Simulation summary

At the r2SCAN+rVV10 level, the Ir(111)/1L-GeSe junction shows an unrelaxed work of adhesion of 1.88 J m⁻², an interlayer distance of 2.43 Å, a work function Φ of the contact of 5.63 eV and a vacuum level with the sheet relative to that without it of -1.25 eV.

At the r2SCAN+rVV10 level, monolayer ZrSe2 on TiN(110) shows an unrelaxed work of adhesion of 1.55 J m⁻², an interlayer distance of 2.50 Å, a work function Φ of the contact of 3.07 eV and a vacuum level with the sheet relative to that without it of 1.91 eV.

At the r2SCAN+rVV10 level, the Pt3Sn(111)/1L-arsenene junction shows an unrelaxed work of adhesion of 1.48 J m⁻², an interlayer distance of 2.46 Å, a work function Φ of the contact of 5.00 eV and a vacuum level with the sheet relative to that without it of -0.548 eV.

According to r2SCAN+rVV10, the Bi(01-12)/1L-α-In2Se3 (octahedral In down) junction has an unrelaxed work of adhesion of 0.373 J m⁻², an interlayer distance of 3.32 Å, a work function Φ of the contact of 4.16 eV and a vacuum level with the sheet relative to that without it of -0.352 eV.